S9SeSn4V in P3m1, +2.4% biaxial strain in the (0001) plane, other dimensions held by PBE+D3(BJ) => density of states within about 0.4 eV of the Fermi energy 0.215 states/eV per atom, spin polarisation near the Fermi level 77.21 %, largest atomic spin magnetic moment 1.355 μB, energy difference ΔE with respect to the unstrained lattice 11.13 meV per atom, average in-plane stress (tensile positive) 3.259 GPa
one-dimensional long-period superstructure Cu3Pd in P4/mmm by DFT-r2SCAN => density of states within about 0.4 eV of the Fermi energy 0.272 states/eV per atom